Calculated properties

When a germanium substitutional on nitrogen (5-fold site) in Rb2N3I (#127) (1 in 12) is calculated with GGA-PBEsol, the substitution energy E_sub is 2.61 eV.

We ran GGA-PBEsol on Au substituting for Ag in CaMgAgGa (F-43m) (1 in 8) and found that its substitution energy E_sub is -0.77 eV.

When a platinum substitutional on silver in La6AgGa (#12) (1 in 4) is calculated with OFR2 (remark: doubtful: it includes the strain energy of another functional's geometry), the substitution energy E_sub is -1.66 eV.

We ran PET-OMat-S (machine-learned potential) on a sulfur substitutional on selenium (next to 6 Ge) in Sn2Ge5Se2Te5 (#8) (1 in 6) and found that its substitution energy E_sub is 0.10 eV.

We ran MACE-MPA-0 (machine-learned potential) on Hf substituting for Ca in CaScSe2 (P4/mmm) (1 in 8) and found that its substitution energy E_sub is 2.19 eV.

When Si substituting for Al (site 2 of 4) in Hf3NbAl8 (Cm) (1 in 24) is calculated with OFR2 (remark: doubtful: it includes the strain energy of another functional's geometry), the substitution energy E_sub is 0.49 eV.

We ran r2SCAN+SOC on an indium substitutional on yttrium in LaYSeS (#160) (1 in 7) and found that its substitution energy E_sub is 3.30 eV.

We ran r2SCAN meta-GGA on a sulfur substitutional on selenium in ZnIr2Se4 (#141) (1 in 16) and found that its substitution energy E_sub is -0.18 eV.

We ran HSE06 hybrid DFT on a silicon substitutional on gallium (next to 3 As and 1 P) in InGa3PAs3 (#25) (1 in 12) (remark: doubtful) and found that its substitution energy E_sub is 1.93 eV.

We ran HSE06 hybrid DFT on a tantalum substitutional on hafnium in HfTe3 (hafnium tritelluride) (#11) (1 in 8) (remark: doubtful: it includes the strain energy of another functional's geometry) and found that its substitution energy E_sub is 1.39 eV.

We ran r2SCAN meta-GGA on Te substituting for B in In2Ga2BAs5 (I-4m2) (1 in 5) (remark: doubtful) and found that its substitution energy E_sub is -1.53 eV.

We ran r2SCAN+rVV10 on a zirconium substitutional on vanadium (next to 8 V) in V7Co (#229) (1 in 28) and found that its substitution energy E_sub is 1.47 eV.